Calculated properties

optB88-vdW//r²SCAN+rVV10 predicts that the reaction [C4H11O2Si]* + Mo(CO)6 → [C4H11O2Si]Mo(CO)5* + CO at a full inhibitor layer of butyltrihydroxysilane (bound by Si(nBu)(OH)3 + H* → SiC4H11O2* + H2O; 2.8 per nm²), less one molecule per cell, on amorphous SiO2 with 4.1 OH per nm² (1.45 nm² cell) (remark: not checked against measurements; one patch of a glass that a learned potential made; the slab has a lower form) has a transition-state energy relative to the separated reactants of 0.34 eV, an activation energy E$_a$ referenced to the adsorbed state of 1.39 eV, an energy change of reaction from isolated reactants to adsorbed products of -0.02 eV and a reaction energy from the separated reactants to the separated products of -0.01 eV.